Computed values

1. hcp Au (P63/mmc), +1% uniaxial strain along [11-20], other dimensions held: r²SCAN+D3(BJ) density of states within about 0.2 eV of the Fermi level 0.278 states/eV per atom, mean Fermi velocity 13.96 10⁵ m/s
2. NbAu$_{4}$ (I4/m, tetragonal), -2.4% strain along the [001] axis, no transverse cell relaxation: SCAN density of states within about 0.2 eV of the Fermi level 0.850 states/eV per atom
3. delta-hafnium(III) nitride, uniaxial strain ∥ [111]: -0.8%: DFT (LDA) density of states within about 0.2 eV of the Fermi level 0.285 states/eV per atom, mean Fermi velocity 11.35 10⁵ m/s, energy relative to the unstrained cell 0.724 meV/atom, uniaxial stress, positive in tension -2.687 GPa
4. CaZr$_{2}$Ir$_{2}$ (I4/mmm, tetragonal): HISS density of states within about 0.2 eV of the Fermi level 0.508 states/eV per atom
5. MnFe2Co3 (P2/m): TASK density of states within about 0.2 eV of the Fermi level 0.828 states/eV per atom, spin polarisation near the Fermi level -69.77 %, largest spin moment on one atom 3.301 μB
6. Ca3Cd2 (Immm): HISS density of states within about 0.2 eV of the Fermi level 0.632 states/eV per atom
7. WPd4 (R-3m): DFT-HSE06 density of states within about 0.2 eV of the Fermi level 0.747 states/eV per atom
8. GdNiAs (P6$_{3}$/mmc, hexagonal), in the LaNiAs lattice: OFR2 density of states within about 0.2 eV of the Fermi level 0.432 states/eV per atom, spin polarisation near the Fermi level 29.68 %, largest spin moment on one atom 6.702 μB
9. FeIrSi8 (Cmmm): DFT-HSE06 density of states within about 0.2 eV of the Fermi level 0.153 states/eV per atom
10. NbNi$_{2}$Si$_{3}$ (P-4m2, tetragonal), in the VNi$_{2}$Si$_{3}$ lattice: DFT-PBEsol density of states within about 0.2 eV of the Fermi level 0.459 states/eV per atom
11. BiAuOSe (Cmme, orthorhombic): r²SCAN+SOC density of states within about 0.2 eV of the Fermi level 0.028 states/eV per atom
12. HfCoZn (Cmcm, orthorhombic): DFT-r2SCAN density of states within about 0.2 eV of the Fermi level 0.488 states/eV per atom